NaSr2Pb2B3N6 (Fmmm, #69) by WC -> electron effective mass 0.47 m₀
Cu2AlBSe4 (I-4) by r2SCAN+D3(BJ) -> electron effective mass 0.16 m₀
ordered Cd0.6Zn0.4S0.4Se0.6 (R3m, #160) by HSEsol -> electron effective mass 0.13 m₀
cadmium dichloride (CdCl2) (R-3m, #166), sheet, N = 2 layers by PBEsol+D3(BJ) -> electron effective mass 0.88 m₀